TiNbI5 (P-1) was studied in r2SCAN+D4, where its ρ equals 5.53 g cm⁻³. Within r²SCAN, W₄MnB₅ (Cmcm) is found to have a ρ of 13.95 g cm⁻³, an energy relative to competing phases of 17 meV per atom, a cohesive energy of 6.99 eV atom⁻¹ and a density of states at the Fermi level of 0.33 per eV per atom.